At the r2SCANh level, lead(II) metasilicate [Pmmn, no. 59] shows a computed E$_{g}$^dir of 4.638 eV and a median optical excitation energy of 8.745 eV.

At the rSCAN level, InGaB$_{4}$As$_{6}$ [Cm, no. 8] shows a computed E$_{g}$^dir of 0.736 eV.

According to r2SCAN+rVV10, InTlBr$_{6}$ [R-3, no. 148] has a computed E$_{g}$^dir of 0.883 eV.

At the mBJ level, NaAl2S3I [Cm] (on the lattice of AgAl2S3I) shows a computed E$_{g}$^dir of 3.290 eV.

At the DD-RSH-CAM level, C$_{18}$H$_{15}$IF$_{3}$NO [P1, no. 1] shows a computed E$_{g}$^dir of 6.175 eV.

According to HSE, KScS$_{2}$ [P6$_{3}$/mmc, no. 194] has a computed E$_{g}$^dir of 3.675 eV.

At the DFT-LDA level, Ag2CaSiS4 [Pmn21] (+3% biaxial strain in the (001) plane) shows a computed E$_{g}$^dir of 1.927 eV.

At the HSE06+D3 level, C14H16Cl2N2O6 [P-1] (at 1.5 GPa) shows a computed E$_{g}$^dir of 2.513 eV.

According to TPSSh, Mg$_{5}$ZnSe$_{3}$Te$_{3}$ [P3m1, no. 156] ((11-20)-plane biaxial strain: -1.5%) has a computed E$_{g}$^dir of 2.505 eV.

At the r²SCAN level, La$_{3}$YLu$_{2}$O$_{9}$ [P3m1, no. 156] ((10-10)-plane biaxial strain: -3%) shows a computed E$_{g}$^dir of 4.101 eV.

At the DD-r2SCANH level, InAl$_{3}$STe$_{5}$ [Cm, no. 8] shows a computed E$_{g}$^dir of 1.790 eV.

At the HSE level, MgScNO [Pbcm, no. 57] shows a computed E$_{g}$^dir of 2.777 eV.

At the HSE level, Ba$_{2}$Pb$_{4}$HfO$_{8}$ [I4/mmm, no. 139] (at 3 gigapascals) shows a computed E$_{g}$^dir of 1.761 eV.

At the HSE03 level, barium tetragermanate [P321, no. 150] ((11-20)-plane biaxial strain: +1.6%) shows a computed E$_{g}$^dir of 4.830 eV.

At the HSE level, In$_{4}$GaB$_{2}$P$_{7}$ [Imm2, no. 44] ((010)-plane biaxial strain: +1%) shows a computed E$_{g}$^dir of 1.037 eV and a median optical excitation energy of 4.990 eV.

According to HISS, GaAl4N2As3 [I-4m2] (at 6 GPa) has a computed E$_{g}$^dir of 0.357 eV.